Computed values

ZnSiO3(110)/cubic HfO2(111) interface; r2SCAN+rVV10; ideal work of separation 1.35 J/m2; shortest interatomic distance across the interface 1.90 Å; interface dipole barrier 0.231 eV
Nd2O3(0001)/YOF(0001) interface; r2SCAN+rVV10; ideal work of separation 1.52 J/m2; shortest interatomic distance across the interface 2.36 Å; interface dipole barrier -0.905 eV
CaSe(100)/SrSnO3(010) interface; r2SCAN+rVV10; ideal work of separation 1.90 J/m2; shortest interatomic distance across the interface 2.38 Å; interface dipole barrier 0.587 eV
Nb(110) on rock salt-type MgO(001); r2SCAN+rVV10 (remark: this method failed a lab check: a work of adhesion's change between two substrates); ideal work of separation 0.830 J/m2; interfacial work of adhesion (bounded above by 2γ of the metal) 0.829 J/m2; wetting angle 132 degrees
Immm Li2PdO2(001) on P42/n Ag4SiO4(101); r2SCAN+rVV10; ideal work of separation 1.02 J/m2; shortest interatomic distance across the interface 1.91 Å; interface dipole barrier -0.554 eV
CaMoO4(101)/monoclinic BiVO4(11-1) interface, fit 2; r2SCAN+rVV10; ideal work of separation 1.48 J/m2; shortest interatomic distance across the interface 2.42 Å; interface dipole barrier -0.690 eV
NaBiO3(0001)/MoSe2(0001) interface; r2SCAN+rVV10; ideal work of separation 0.345 J/m2; shortest interatomic distance across the interface 3.10 Å; interface dipole barrier -0.395 eV
P63/mmc Zr2InN(0001) on F-43m BN(110); r2SCAN+rVV10 (remark: this method failed a lab check: work of separation); ideal work of separation 2.94 J/m2
KCl(100)/CoF2(100) interface, fit 2; r2SCAN+rVV10; ideal work of separation 0.298 J/m2; shortest interatomic distance across the interface 2.50 Å; interface dipole barrier -1.39 eV
Cu(100)/Pd4S(001) interface; r2SCAN+rVV10; ideal work of separation 3.66 J/m2; shortest interatomic distance across the interface 2.45 Å; CPD -0.199 eV
Pt(111)/cubic ZrO2(111) interface; r2SCAN+rVV10 (remark: this method failed a lab check: work of separation); ideal work of separation 1.27 J/m2
Mo(110) on TaN(10−11) (ε-TaN type); r2SCAN+rVV10; ideal work of separation 4.10 J/m2; interfacial work of adhesion (bounded above by 2γ of the metal) 4.10 J/m2; wetting angle 77.6 degrees; vertical distance across the interface 1.49 Å